* ordered Hg0.5Zn0.5Se (space group R3m): LDA volume per atom 24.8 Å³/atom
* niobium iron antimonide half-Heusler: WC isotropic shear modulus μ (Hill approximation) 86.03 GPa, VRH-averaged elastic modulus E 223.1 GPa, elastic stiffness coefficient c11 338.5 GPa, elastic stiffness coefficient c12 104.8 GPa, elastic stiffness coefficient c44 69.97 GPa